Simulation summary

Within r2SCAN, a neutral gallium vacancy (site 4 of 4) in Ga4Al3N7 (Cm, no. 8) (28-atom cell, from the pure elements) is found to have a defect formation energy of 7.42 eV.
Gold substituting for platinum (next to 8 Al, 1 Cu, 1 Ni and 4 Pt) in Pt2Ni3CuAl6 (Amm2, no. 38) (1 in 4) was studied in PBEsol, where its lattice constant a equals 2.930 Å, its lattice constant b equals 5.909 Å, its lattice constant c equals 17.90 Å, its mean distance from the doped site to its 14 nearest neighbours equals 2.815 Å and its change in volume per atom equals 0.935 %.
The (001) surface of Ta4Nb (I4/m) (8.2 Å film) was studied in r²SCAN+SOC (remark: doubtful: it includes the strain energy of another functional's geometry), where its surface energy equals 2.65 J/m².
A neutral molybdenum vacancy (site 1 of 2) in Cr3WMo2C6 (P3m1, no. 156) (48-atom cell) was studied in HSE03, where its density of states within about 0.4 eV of the Fermi level equals 0.244 states/eV per atom.
The (110) surface of Nb2MoCo (Fm-3m) (4.4 Å film) was studied in r2SCAN, where its density of states within about 0.2 eV of the Fermi level equals 0.914 states/eV per atom, its spin polarisation near the Fermi level equals 27.86 % and its largest spin moment on one atom equals 1.319 μB.
ordered Sn0.5Ge0.5Se0.125S0.125Te0.75 (P-1, no. 2) was studied in HSE06, where its computed band gap equals 0.42 eV.
NiAl2(100) surface (Immm, no. 71) (6.2 Å film) was studied in TM (remark: doubtful: it includes the strain energy of another functional's geometry), where its surface energy equals 1.95 J/m².
Within rev-vdW-DF2, gold substituting for zinc in Pt9CuZn2 (P4/mmm, no. 123) (25% Au) is found to have a density of states within about 0.4 eV of the Fermi level of 0.839 states/eV per atom.